DFT results

formula; symmetry; system; theory; remark; result; observed
cubic PdSrTe; F-43m; on the lattice of CaPdTe; PET-OMat-S (machine-learned potential); without LO-TO splitting; highest phonon wavenumber at q = 0 (without LO–TO splitting) 165 cm⁻¹; -
rhombohedral ordered Zr0.75Ti0.25S2; R-3m; -; LDA; -; cell volume per atom 21.0 Å³/atom; -
trigonal BaCa2S3; P-3m1; -; PET-OMat-S (machine-learned potential); -; "elastic constant C44 38.47 GPa; Poisson's ratio (Voigt–Reuss–Hill average) 0.240; isotropic aggregate VP 5.329 km s⁻¹; S-wave velocity of the polycrystalline material 3.118 km s⁻¹; θD from elastic constants 345.0 K"; -
trigonal C2Zr3; P-3m1; +1.5% biaxial strain in the (11-20) plane, other dimensions held; HSE06; without LO-TO splitting; highest phonon wavenumber at q = 0 (without LO–TO splitting) 571 cm⁻¹; -
tetragonal AlW2; I4/mcm; -; r2SCAN+rVV10; -; cell volume per atom 15.1 Å³/atom; -
hexagonal iron germanide; P6/mmm; +3% biaxial strain in the (10-10) plane, other dimensions held; HISS; -; "D(E) averaged from about 0.2 eV below to about 0.2 eV above EF 0.263 states/eV per atom; DOS spin polarization near EF 13.67 %; highest spin moment of any atom 3.026 μB; strain energy 19.82 meV/atom; direction-averaged in-plane stress σip (positive for tension) 6.160 GPa"; unstrained FeGe (hexagonal, P6/mmm): ordered moment 1.67 μB (for Fe, 4.2 K)
Fr4AuBr3; Cmmm; -; optB88-vdW; -; cell volume per atom 49.7 Å³/atom; -
tetragonal Al2OY4; I4/mmm; -; r2SCAN; doubtful: the average over energy may be far from the value at the Fermi level itself, and can even change the other way; D(E) averaged from about 0.2 eV below to about 0.2 eV above EF 0.414 states/eV per atom; -
rhombohedral CdCN2 (cadmium cyanamide); R-3m; -; r2SCAN+D3(BJ)-ATM; -; static dielectric constant κ 10.8; -
cubic In2OSc6; Fm-3m; -; vdW-DF2; -; calculated electronic band gap 0.00 eV; -
Sr3GeN3; R-3; -; HSE06; -; calculated electronic band gap 0.81 eV; -
LuNi4Au; F-43m; on the lattice of HfNi4Au; HSE06; without LO-TO splitting; highest phonon wavenumber at q = 0 (without LO–TO splitting) 361 cm⁻¹; -
monoclinic Au4Bi4SiSn; Pm; +0.75% biaxial strain in the (001) plane; r2SCAN; -; "D(E) averaged from about 0.2 eV below to about 0.2 eV above EF 0.357 states/eV per atom; strain energy 0.613 meV/atom; direction-averaged in-plane stress σip (positive for tension) 0.434 GPa"; -
tetragonal ordered Sn0.5Ge0.25Si0.25; P-4m2; -1.5% biaxial strain in the (001) plane, other dimensions held; PET-OMAD-S (machine-learned potential); -; "strain energy 4.789 meV/atom; direction-averaged in-plane stress σip (positive for tension) -1.897 GPa"; -
tetragonal CsNbO3 (cesium niobate); P4mm; -; SCAN; -; calculated electronic band gap 2.18 eV; -
ZrPtGa; P63/mmc; -; r2SCAN; -; formation enthalpy -1.00 eV atom⁻¹; -